Computed values

HSE gives rhombohedral InScN₂ (space group R3̄m) a calculated bandgap of 3.08 eV.